Computed values

We ran DFT (PBEsol) on TaZrCGe [P-6m2] and found that its resistivity ρ at 300 K is 41 μΩ-cm. We ran DFT (r2SCAN) on Pd3MgCu2 [P-3m1] (on the lattice of Pd3AgCu2) and found that its resistivity ρ at 300 K is 4 μΩ-cm. We ran DFT (PBEsol) on Ge1 S1 Sc1 [P4/nmm, no. 129] and found that its resistivity ρ at 300 K is 22 μΩ-cm. When In1 Ru2 Ti1 [Fm$\bar{3}$m, no. 225] is calculated with DFT (r2SCAN), the resistivity ρ at 300 K is 37 μΩ-cm. We ran DFT (PBEsol) on In2 Pt2 Sr1 [I4/mmm, no. 139] and found that its resistivity ρ at 300 K is 13 μΩ-cm. When Mo4 N6 V1 Zr1 [R3, no. 146] (on the lattice of ZrNb4VN6) is calculated with DFT (r2SCAN), the resistivity ρ at 300 K is 72 μΩ-cm. We ran DFT (r2SCAN) on C2 Nb1 Ta2 [C2/c, no. 15] and found that its resistivity ρ at 300 K is 19 μΩ-cm. When TiIr3O8 [R-3] is calculated with DFT (PBEsol), the resistivity ρ at 300 K is 47 μΩ-cm. We ran DFT (PBEsol) on TiMoCu [P4/nmm] (+1.5% biaxial strain in the (100) plane, other dimensions held) and found that its resistivity ρ at 300 K is 14 μΩ-cm. When Cu2 Ni3 W1 [P4/mmm, no. 123] is calculated with DFT (r2SCAN), the resistivity ρ at 300 K is 14 μΩ-cm. We ran DFT (r2SCAN) on La2Al3Si [Pmm2] and found that its resistivity ρ at 300 K is 40 μΩ-cm. When SrAuZn2Ge [I4mm] (on the lattice of CaAuZn2Ge) is calculated with DFT (PBEsol), the resistivity ρ at 300 K is 11 μΩ-cm. When HfZnIn [P63/mmc] is calculated with DFT (r2SCAN), the resistivity ρ at 300 K is 27 μΩ-cm. When Pd1 Ti1 Zn2 [F$\bar{4}$3m, no. 216] is calculated with DFT (r2SCAN), the resistivity ρ at 300 K is 45 μΩ-cm. We ran DFT (PBEsol) on Ag1 Ba1 Ca1 Cd1 [Amm2, no. 38] and found that its resistivity ρ at 300 K is 33 μΩ-cm. We ran DFT (r2SCAN) on Ti2TaVC4 [P2/m] and found that its resistivity ρ at 300 K is 32 μΩ-cm. We ran DFT (r2SCAN) on V3WSi2 [Fmm2] (on the lattice of Ta3WSi2) (remark: doubtful) and found that its resistivity ρ at 300 K is 146 μΩ-cm. We ran DFT (PBEsol) on Ga2 Ir1 Ru1 Y1 [I$\bar{4}$m2, no. 119] and found that its resistivity ρ at 300 K is 71 μΩ-cm. We ran DFT (r2SCAN) on Al1 Nb1 Ti1 [Imm2, no. 44] and found that its resistivity ρ at 300 K is 55 μΩ-cm. When Al1 Ga2 Zr1 [P4/mmm, no. 123] is calculated with DFT (PBEsol), the resistivity ρ at 300 K is 13 μΩ-cm. When Hf3NbC2N2 [P4/mmm] is calculated with DFT (PBEsol), the resistivity ρ at 300 K is 24 μΩ-cm. We ran DFT (r2SCAN) on Cd3 Pt1 [Pmmm, no. 47] and found that its resistivity ρ at 300 K is 8 μΩ-cm. When C1 Nb1 Sn1 Ta1 [P$\bar{3}$m1, no. 164] is calculated with DFT (PBEsol), the resistivity ρ at 300 K is 15 μΩ-cm. We ran DFT (r2SCAN) on SrLaPd2As2 [P-3m1] and found that its resistivity ρ at 300 K is 22 μΩ-cm.